{"formula": "amorphous InGaZnO4 with a low mass density of 4.75 g cm⁻³", "case": "O atom (neighbours Ga at 1.82 Å (which has 4 O), In at 2.10 Å (5 O), In at 2.13 Å (6 O)), no defects, quench #2, broadening = 1 eV, energy calibrated to expt. ZnO peak", "xc": "r²SCAN with half a core hole", "remark": "not checked against measurements; a learned potential made the glass", "peak cross-section of the O K-edge absorption (the only peak) [Mb]": 1.08}